Task: estimate the DD-PBE0 on HSE06 geometries result for a complex of In at the Hf position and Ta at the Hf position (In(Hf)–Ta(Hf)) in m-hafnium oxide (charge -1, spin 1/2, about C1 symmetry, nucleus: O with 1 Hf at 2.01 Å, 1 Ta at 2.01 Å and 1 In at 2.24 Å, 2.01 Å from the atom with the most spin) (remark: the sign means little, as η is near 1).
Answer: ¹⁷O quadrupolar coupling constant C_Q 1.41 MHz